* Ti2CuSn intermetallic (P4/mmm): DFT-HSE06 (remark: without LO-TO splitting) highest phonon wavenumber at q = 0 (without LO–TO splitting) 300 cm-1
* chalcopyrite MgSiAs2 (I-42d), -3% biaxial strain in the (110) plane: DFT-PBEsol (remark: without LO-TO splitting) highest phonon wavenumber at q = 0 (without LO–TO splitting) 407 cm-1
* La3YAs4 (lanthanum yttrium arsenide) (Cmmm), at the lattice parameters of La3YSb4: DFT-HSE06 (remark: without LO-TO splitting) highest phonon wavenumber at q = 0 (without LO–TO splitting) 153 cm-1
* AuAsTe (Cm): r2SCAN+D3(BJ) (remark: without LO-TO splitting) highest phonon wavenumber at q = 0 (without LO–TO splitting) 219 cm-1